Calculated properties

compound; symmetry; theory; result; experiment
Zr-Sn compound Zr₅Sn; Cmmm; GGA-PBEsol; "G_VRH 35.69 GPa; VRH Young's modulus 96.12 GPa; Poisson's ratio from the Hill-averaged bulk and shear moduli 0.347; speed of sound (longitudinal, polycrystalline) 4.566 km s⁻¹; S-wave velocity of the polycrystalline material 2.213 km s⁻¹; Debye temperature derived from elastic moduli 264.9 K"; -
titanium zinc arsenide (Ti₆Zn₂As); P6̄2m; PET-OMAD-S (machine-learned potential); "G_VRH 51.74 GPa; VRH Young's modulus 135.5 GPa; elastic stiffness constant C11 185.2 GPa; elastic stiffness constant C12 76.60 GPa; elastic stiffness constant C13 99.94 GPa; elastic stiffness constant C33 145.3 GPa"; -
Al₄NP₂As; R3m; GGA-PBEsol; "G_VRH 37.64 GPa; VRH Young's modulus 99.42 GPa; elastic stiffness constant C11 136.5 GPa; elastic stiffness constant C12 73.57 GPa; elastic stiffness constant C13 54.38 GPa; elastic stiffness constant C33 197.6 GPa"; -
cesium beryllium phosphide (CsBe₄P₃); P4/mmm; MACE-MPA-0 (machine-learned potential); "G_VRH 37.89 GPa; VRH Young's modulus 93.57 GPa; elastic stiffness constant C11 147.5 GPa; elastic stiffness constant C12 16.50 GPa; elastic stiffness constant C13 34.85 GPa; elastic stiffness constant C33 76.93 GPa"; -
In5P2As2Sb; R3m; GGA-PBEsol; "G_VRH 25.30 GPa; VRH Young's modulus 65.91 GPa; elastic stiffness constant C11 93.56 GPa; elastic stiffness constant C12 40.00 GPa; elastic stiffness constant C13 32.55 GPa; elastic stiffness constant C33 103.7 GPa"; -
TlGaCl₂F₄; C2/m; PET-MAD-S 1.6 (machine-learned potential); "G_VRH 23.42 GPa; VRH Young's modulus 57.35 GPa; frequency of the highest optical mode at Γ in the computed cell 513.8 cm⁻¹; Poisson's ratio from the Hill-averaged bulk and shear moduli 0.225; speed of sound (longitudinal, polycrystalline) 3.497 km s⁻¹; S-wave velocity of the polycrystalline material 2.085 km s⁻¹"; -
lithium yttrium carbide (LiYC); F4̄3m; PET-OMAD-S+D3(BJ) (machine-learned potential); "G_VRH 24.98 GPa; VRH Young's modulus 68.65 GPa; elastic stiffness constant C11 189.0 GPa; elastic stiffness constant C12 41.82 GPa; elastic stiffness constant C44 9.62 GPa; Poisson's ratio from the Hill-averaged bulk and shear moduli 0.374"; -
m-ZrO₂; -; GGA-PBEsol; "G_VRH 90.64 GPa; VRH Young's modulus 232.8 GPa; energy relative to the P42/nmc phase -26.24 meV atom⁻¹; Poisson's ratio from the Hill-averaged bulk and shear moduli 0.284; speed of sound (longitudinal, polycrystalline) 7.167 km s⁻¹"; "shear modulus 97 GPa (baddeleyite), Young's modulus 240 GPa (monoclinic, ceramic), Poisson's ratio 0.3 (monoclinic, ceramic); ZrO2 (phase not stated): longitudinal speed of sound 7020 m/s (ceramic, sample density 5.70 g/cm3)"
ZrNbMoN3; P6322; MACE-MPA-0 (machine-learned potential); "G_VRH 116.0 GPa; VRH Young's modulus 311.1 GPa; elastic stiffness constant C11 448.5 GPa; elastic stiffness constant C12 236.7 GPa; elastic stiffness constant C13 250.8 GPa; elastic stiffness constant C33 594.7 GPa"; -
Ba2Zn2SiPb; P-6m2; MACE-MPA-0 (machine-learned potential); "G_VRH 18.12 GPa; VRH Young's modulus 46.57 GPa; elastic stiffness constant C11 67.25 GPa; elastic stiffness constant C12 31.93 GPa; elastic stiffness constant C13 22.70 GPa; elastic stiffness constant C33 45.32 GPa"; -
Hf3Si5C8; P3m1; PET-MAD-S 1.6 (machine-learned potential); "G_VRH 72.64 GPa; VRH Young's modulus 191.7 GPa; elastic stiffness constant C11 332.2 GPa; elastic stiffness constant C12 90.54 GPa; elastic stiffness constant C13 94.63 GPa; elastic stiffness constant C33 367.3 GPa"; -
Cu-Pd-Au compound CuPdAu₇; P312; PET-OMat-S (machine-learned potential); "G_VRH 17.47 GPa; VRH Young's modulus 50.31 GPa; frequency of the highest optical mode at Γ in the computed cell 160.1 cm⁻¹; mixing energy relative to Pd₂Au₇ and Cu₂Au₇ in the P3̄1m structure -6.625 meV atom⁻¹; Poisson's ratio from the Hill-averaged bulk and shear moduli 0.440; speed of sound (longitudinal, polycrystalline) 3.110 km s⁻¹"; -
Ca-Cu-Ag-Zn compound CaCu₂AgZn₂; P3̄m1; SevenNet-l3i5 (machine-learned potential); "G_VRH 19.91 GPa; VRH Young's modulus 54.50 GPa; elastic stiffness constant C11 128.1 GPa; elastic stiffness constant C12 79.06 GPa; elastic stiffness constant C13 46.44 GPa; elastic stiffness constant C33 70.74 GPa"; -
ZrSi₅N₈; F4̄3m; PET-OMat-S (machine-learned potential); "G_VRH 106.0 GPa; VRH Young's modulus 281.1 GPa; frequency of the highest optical mode at Γ in the computed cell 1036 cm⁻¹; mixing energy relative to Si₃N₄ and Zr₃N₄ in the Fd3̄m structure 184.3 meV atom⁻¹; Poisson's ratio from the Hill-averaged bulk and shear moduli 0.326; speed of sound (longitudinal, polycrystalline) 9.732 km s⁻¹"; -
indium gallium antimonide (In₄GaSb₅); R3m; PET-OMat-S (machine-learned potential); "G_VRH 17.72 GPa; VRH Young's modulus 46.17 GPa; elastic stiffness constant C11 65.93 GPa; elastic stiffness constant C12 27.71 GPa; elastic stiffness constant C13 22.10 GPa; elastic stiffness constant C33 75.00 GPa"; -
scandium titanium oxide (Sc₂TiO₅); Cmcm; PET-OMat-S (machine-learned potential); "G_VRH 65.62 GPa; VRH Young's modulus 173.1 GPa; Poisson's ratio from the Hill-averaged bulk and shear moduli 0.319; speed of sound (longitudinal, polycrystalline) 8.363 km s⁻¹; S-wave velocity of the polycrystalline material 4.311 km s⁻¹; Debye temperature derived from elastic moduli 614.3 K"; -